Pd2AuTe3 in P-3m1 by r2SCAN -> Pd–Te nearest-neighbor distance 2.61 Å, Pd–Au nearest-neighbor distance 2.88 Å
PbZnMnF6 in #163 by r²SCAN+U -> Zn–F nearest-neighbor distance 2.03 Å, Mn–F nearest-neighbor distance 2.12 Å, Pb–F nearest-neighbor distance 2.48 Å